Calculations on gaseous MgCl(OMe)⁺ (doublet, cation of: chloro(methoxo)magnesium) with ωB97X-D3(BJ) yield a r(Mg-Cl) of 2.122 angstrom, a r(Mg-O) of 1.958 angstrom and an angle between the Mg–Cl and Mg–O bonds of 178 deg.

Calculations on gaseous MgCl(OSiMe3)⁻ (doublet, anion of: chloro(trimethylsiloxo)magnesium) with ωB97X-D3(BJ) yield a r(Mg-Cl) of 2.315 angstrom, a r(Mg-O) of 1.873 angstrom and an angle between the Mg–Cl and Mg–O bonds of 113 deg.

With ωB97X-D3(BJ), we obtain for gaseous MgCl(NHMe) (name: chloro(methylamido)magnesium) a r(Mg-Cl) of 2.183 angstrom, a r(Mg-N) of 1.880 angstrom and an angle between the Mg–Cl and Mg–N bonds of 179 deg.

Calculations on gaseous MgCl(NCO)⁻ (doublet, anion of: chloro(isocyanato)magnesium) with ωB97X-D3(BJ) yield a r(Mg-Cl) of 2.298 angstrom, a r(Mg-N) of 1.981 angstrom and an angle between the Mg–Cl and Mg–N bonds of 116 deg.

Calculations on gaseous MgCl(NMe2)⁺ (doublet, cation of: chloro(dimethylamido)magnesium) with ωB97X-D3(BJ) yield a r(Mg-Cl) of 2.128 angstrom, a r(Mg-N) of 2.043 angstrom and an angle between the Mg–Cl and Mg–N bonds of 180 deg.

Calculations on gaseous MgCl(OSiMe3) (name: chloro(trimethylsiloxo)magnesium) with ωB97X-D3(BJ) yield a r(Mg-Cl) of 2.175 angstrom, a r(Mg-O) of 1.775 angstrom and an angle between the Mg–Cl and Mg–O bonds of 180 deg.

With ωB97X-D3(BJ), we obtain for gaseous MgCl(OiPr)⁻ (doublet, anion of: chloro(isopropoxo)magnesium) a r(Mg-Cl) of 2.325 angstrom, a r(Mg-O) of 1.868 angstrom and an angle between the Mg–Cl and Mg–O bonds of 117 deg.

With ωB97X-D3(BJ), we obtain for gaseous MgCl(NMe2)⁻ (doublet, anion of: chloro(dimethylamido)magnesium) a r(Mg-Cl) of 2.319 angstrom, a r(Mg-N) of 1.961 angstrom and an angle between the Mg–Cl and Mg–N bonds of 115 deg.

With PBE0-D3(BJ), we obtain for gaseous MgClI a Mg-L bond length (L bound through Cl) of 2.171 angstrom, a Mg-L bond length (L bound through I) of 2.524 angstrom, an intrinsic atomic orbital partial charge on the central magnesium of 1.51 e and a QTAIM atomic charge q(Mg) at the central atom of 1.65 e.